Calculated properties

Q: What does HSE06-D3(BJ)//r2SCAN+rVV10 give for tetrakis(dimethylamido)hafnium adsorbed on a full inhibitor layer of pivalic acid (bound by tBuCOOH + OH* → C5H9O2* + H2O; 2.8 per nm²), less one molecule per cell, on non-crystalline SiO2 with 4.1 surface OH groups per square nanometer (1.45 nm² of surface per supercell) (remark: not checked against measurements; one patch of a glass that a learned potential made; the slab has a lower form)?
A: The ΔE_ads for the molecularly adsorbed state (negative = stable) is -1.01 eV.

Task: estimate the r2SCAN+rVV10 result for (1,3-cyclohexadiene)(p-cymene)ruthenium adsorbed on a full inhibitor layer of butanethiol (bound by BuSH → C4H9S* + ½ H2; 5.7 per nm²), less one molecule per cell, on bare Ru(0001) (1.57 nm² cell) (remark: not checked against measurements).
Answer: ΔE_ads for the molecularly adsorbed state (negative = stable) -0.79 eV